Calculated properties

Within DFT (r2SCAN), ZrTaNbIr in F-43m (remark: metallic, and in good metals electrons carry most of the heat) is found to have a bulk-to-shear modulus ratio of 2.65, a speed of sound (longitudinal) of 4.84 km/s, a transverse sound velocity of 2.42 km/s, a mean acoustic wave velocity of 2.72 km/s, a Debye temperature of 312 K and a κL,min of 0.80 W/mK.
Tm₃CuO₆ in P-1 was studied in hybrid DFT (HSE06) (remark: 4f levels left out), where its computed band gap Eg equals 2.15 eV.
Within DFT (r2SCAN), YbAc₂Mg in Fm-3m is found to have a g(EF) of 0.73 per eV per atom.
MnN4H8Cl2 in C2/m was studied in r2SCAN + spin-orbit coupling, where its magnetic anisotropy constant K equals 0.038 MJ/m³ and its MAE equals 0.035 meV per magnetic atom.
Ca₃MnI₈ in R-3m was studied in hybrid DFT (HSE06), where its computed band gap Eg equals 3.91 eV.
La6Rh4Pd in I-42m was studied in DFT (r2SCAN), where its reflectance at 450 nm equals 51 %, its reflectance at 550 nm equals 53 %, its reflectance at 633 nm equals 53 % and its reflectance at 650 nm equals 53 %.
Within DFT (r2SCAN), K3VO3S in P21/m is found to have an elastic constant C44 of 19.3 GPa, an elastic constant C55 of 16.5 GPa, an elastic constant C66 of 12.6 GPa, an elastic constant C15 of 4.7 GPa, an elastic constant C25 of -0.2 GPa and an elastic constant C35 of -0.3 GPa.
RbAu(SeO₄)₂ in C2/m was studied in DFT (r2SCAN), where its elastic constant C11 equals 31.5 GPa, its elastic constant C12 equals 17.1 GPa, its elastic constant C13 equals 10.4 GPa, its elastic constant C22 equals 131 GPa, its elastic constant C23 equals 11.2 GPa and its elastic constant C33 equals 35.0 GPa.
Na₂TlBO₃ in Pmmn was studied in r2SCAN + spin-orbit coupling, where its VB spin splitting equals 0.00 meV, its linear-in-k valence-band spin-splitting parameter equals 0.00 eV Å, its SOC-induced conduction-band spin splitting equals 0.00 meV and its conduction band spin splitting parameter αc equals 0.00 eV Å.
La₃Zn₂In₂ in C2/m was studied in DFT (r2SCAN), where its magnetization M equals 0.15 μ_B/atom.
Within DFT (r2SCAN), WMnPt2 in P4/mmm is found to have a ρλ along the worst axis of 17.1 ×10⁻¹⁶ Ω m².
Within DFT (r2SCAN), Na₃Cd₂SbO₆ in C2/m is found to have a cell volume per atom of 12.6 Å³ per atom.
RbAcSiTe4 in P21/m was studied in r2SCAN+rVV10, where its minimum Si–Te interatomic distance equals 2.49 Å, its minimum Ac–Te interatomic distance equals 3.33 Å and its minimum Rb–Te interatomic distance equals 3.70 Å.
Within hybrid DFT (HSE06), Na₃Np₂TiS₆ in C2/m is found to have a computed Eg^dir of 1.21 eV.
Within DFT (r2SCAN), MgPdCuAu in Pmmm is found to have a small-sphere absorption in water over the 400–700 nm range of 21 μm²/μm³ and a small-sphere absorption in water over the 700–1350 nm range of 3.7 μm²/μm³.
Within DFT (r2SCAN), K2CdPdF6 in Fm-3m is found to have an electron density-of-states effective mass of 2.0 m₀, a CB effective density of states at 300 K of 7e+19 cm^-3, an energy difference from the first conduction band to the next with the same spin of 0.34 eV, a hole effective mass mp* of 1.2 m₀, a hole density-of-states effective mass of 2.5 m₀ and an effective valence band density of states (300 K) of 9.9e+19 cm^-3.
Na2Y2O(BO3)2 in P21/c was studied in DFT (r2SCAN), where its per-atom electron population of the occupied Y(4d) states equals 1.1, its occupied Y 4d band centre relative to the VBM equals -2.59 eV, its per-atom electron population of the occupied B(2p) states equals 1.1, its occupied B 2p band centre relative to the VBM equals -4.23 eV, its per-atom electron population of the occupied O(2p) states equals 5.0 and its occupied O 2p band centre relative to the VBM equals -2.27 eV.
MgVF₆ in C2/m was studied in r2SCAN+U, where its electron density-of-states effective mass equals 15 m₀, its CB effective density of states at 300 K equals 1.5e+21 cm^-3, its energy difference from the first conduction band to the next with the same spin equals 0.00 eV, its separation between the spin-up and spin-down conduction band minima equals 0.74 eV, its hole effective mass mp* equals 25 m₀ and its hole density-of-states effective mass equals 18 m₀.
Within DFT (r2SCAN), the 119Sn Mössbauer spectrum of Na₂Rh₂SnO₆ in C2/m is found to have a Sn isomer shift δ (vs. CaSnO₃ or SnO₂) of 0.65 mm/s, a Sn quadrupole splitting of -0.88 mm/s, an electric field gradient (EFG) Vzz at tin nuclei of 10.4 ×10²¹ V/m² and a Sn-site field-gradient asymmetry parameter of 0.32.
The 99Ru Mössbauer spectrum of Sc4RuSb in P21/m was studied in DFT (r2SCAN), where its δIS (Ru, rel. to Ru metal) equals 0.15 mm/s, its nuclear quadrupole coupling constant of ruthenium equals -0.38 mm/s, its electric field gradient (EFG) Vzz at ruthenium nuclei equals -4.86 ×10²¹ V/m² and its Ru-site field-gradient asymmetry parameter equals 0.74.
Rb₂HfIBr₅ in I4mm was studied in r2SCAN+rVV10, where its me* equals 1.50 m₀.
Within DFT (r2SCAN), ScRh2Zn in P4/mmm is found to have a 3d-projected local density of states at the Fermi level per eV per scandium atom of 0.19, a 4d-projected local density of states at the Fermi level per eV per rhodium atom of 0.36 and a 3d-projected local density of states at the Fermi level per eV per zinc atom of 0.010.
HfTiZn₂ in P4/mmm was studied in DFT (r2SCAN), where its Zn-site field-gradient asymmetry parameter equals 0.00, its size of the Zn NMR quadrupolar coupling CQ equals 0.813 MHz and its highest ν_NQR(Zn) equals 0.244 MHz.
Sr₂CoHfO₆ in Fm-3m was studied in r2SCAN+U, where its minimum Co–O interatomic distance equals 1.87 Å, its minimum Hf–O interatomic distance equals 2.05 Å and its minimum Sr–O interatomic distance equals 2.77 Å.